PBEsol gives CoFeAs in P4/nmm an elastic stiffness coefficient c13 of 124.3 GPa, an elastic stiffness coefficient c33 of 389.8 GPa, an elastic stiffness coefficient c44 of 57.92 GPa, a maximum local spin moment of 1.914 μ_B, an isotropic Poisson ratio (VRH) of 0.324 and a longitudinal wave speed c_L in a polycrystal of 5.709 km/s.